{"formula": "Ru lattice diffusion in face-centred cubic Ir", "xc": "RPBE", "remark": "the same calculation in r2SCAN missed its lab check", "relative energy of substitutional Ru, referenced to the most stable Ru state there [eV]": 0.00}
{"formula": "Ru diffusion along the Σ3 (111)[1-10] symmetric tilt grain boundary in bcc Mo", "xc": "PBEsol", "remark": "the same calculation in r2SCAN missed its lab check", "relative energy of substitutional Ru, referenced to the most stable Ru state there [eV]": 0.00, "energy penalty for Ru as an interstitial or interstitialcy relative to its most stable state there [eV]": 0.79}
{"formula": "migration of Ru atoms along the symmetric Σ7 [1̄11] tilt grain boundary on the (321) plane in fcc Rh", "xc": "RPBE", "remark": "the same calculation in r2SCAN missed its lab check", "relative energy of substitutional Ru, referenced to the most stable Ru state there [eV]": 0.00, "relative energy of the substitutional Ru–vacancy pair on Rh sites, referenced to the most stable Ru state there [eV]": 0.90, "energy penalty for Ru as an interstitial or interstitialcy relative to its most stable state there [eV]": 1.47}